First-principles data

| formula | space group | system | method | hole effective mass mh* harmonically averaged over directions [m0] |
|---|---|---|---|---|
| monoclinic ordered Ge₀.₁₂₅Si₀.₈₇₅C | No. 6 | lattice parameters set to SnSi₇C₈ values | TPSS | 0.620 |